Calculated properties

Crystal, Symmetry, System, Theory, Remark, Result
ZnN2H4Te, P21, -, DFT (LDA), -, calculated largest energy gap near the Fermi level 2.073 eV; calculated highest occupied to lowest unoccupied eigenvalue gap 2.073 eV
Ag2HgGeS2Te2 (110), Fmm2, 9.0 Å film, HSE12, "doubtful: the cells may differ in a second way, such as a distortion that only some of them made, so their differences needn't come from the stated change", calculated lowest direct band-gap energy E_dir 2.136 eV
Mn3Fe, I4/mmm, -, MEAM (force field), -, mean atomic volume 12.3 Å³/atom
Ti2C, P-3m1, "neutral native C interstitial (C_i), 27-atom cell", DFT (LDA), -, density of states within about 0.4 eV of the Fermi energy 0.729 states/eV per atom
Cd4ZnS4Te, I-4m2, "As replacing S (As_S) (next to 4 Cd), 1 in 12", DFT-HSE06, doubtful: it includes the strain energy of another functional's geometry, energy of substitution 2.37 eV
LaSeO3F (010), P21/m, 11.1 Å film, DFT-HSE06, -, average distance from each atom to its closest neighbor 1.907 Å; vertical distance between the film's topmost and bottommost nuclei 9.810 Å; shortest nearest-neighbor distance 1.657 Å
Hf2Zr3Rh3, Immm, "(100) surface, 6.8 Å film", HSEsol, -, density of states within about 0.2 eV of the Fermi energy 0.724 states/eV per atom
ScGa4Al3N8, Cm, -, M06-SX, -, calculated largest energy gap near the Fermi level 4.436 eV; calculated highest occupied to lowest unoccupied eigenvalue gap 4.436 eV